DFT (PBEsol) run on ZrGe2SiO8 (P1) finished: density = 3.200 g/cm3, mean distance to the closest neighbouring atom = 1.719 Å, a = 7.378 Å, b lattice parameter = 7.415 Å, c-axis lattice parameter = 9.054 Å
DFT (PBE) run on InGa6AlN8 (P-42m) finished: average volume per atom = 12.1 A^3/atom